the (100) ordered Cd0.5Zn0.5Se surface [Pmn2_1, #31] (6.2 Å thick film) was studied in HSE06 hybrid DFT, where its electron affinity equals 3.59 eV. Within HSE06 hybrid DFT, the (010) SnZn2SiN4 surface [Pmn2_1, #31] (11.2 Å thick film) is found to have an electron affinity of 3.38 eV. Within HSE06 hybrid DFT, a film, in (11-20) orientation, of CrMgRbBr6 (approx. thickness 10 Å, I instead of the outermost Br) is found to have an electron affinity of 5.10 eV. Within MS-PBEl, the (001) AlKS2 surface [C2/c, #15] (10.1 Å thick film) is found to have an electron affinity of 1.88 eV.